Calculated properties

rev-vdW-DF2//r2SCAN+rVV10 run on α-SiO2 (quartz) (10-10) with 7.6 vicinal Si–OH per nm², etch step (*O)3Si(OH) + HF(g) → (*O)2SiF(OH) + *OH (HF breaking the Si-O back bond), 1.31 nm² slab model (remark: not checked against measurements) finished: adsorption energy before reaction (negative if bound) = -0.63 eV